Calculated properties

When diffusion of the interstitial O along the Σ7 (321)[-111] symmetric tilt grain boundary in CsCl-type NiAl is calculated with DFT (PBEsol) (remark: not checked against measurements; some host atoms leave their sites in the lowest form), the E_seg relative to the same defect in bulk NiAl (negative = bound) is -1.33 eV.